First-principles data

Q: What does PBEsol give for AuCuLi8 (I4_1/a, #88)?
A: The mean atomic volume is 15.8 Å³/atom.

Q: What does r²SCAN give for Hg3Zn2Se2Te3 (Imm2) (on the lattice of Cd3Zn2Se2Te3)?
A: The mean nearest-neighbour distance is 2.662 Å and the average Hg-site bond length (4 nearest neighbors) is 2.789 Å.

Task: estimate the optB88-vdW result for Ca2GaTe4 (P2_1/m, #11).
Answer: density of states N(E) averaged over approximately E_F ± 0.4 eV 0.107 states/eV per atom

Q: What does r²SCAN give for Ni2SbTi (Fm-3m, #225) (on the lattice of ZrNi2Sb)?
A: The total magnetic moment per atom is 0.00 μB/atom.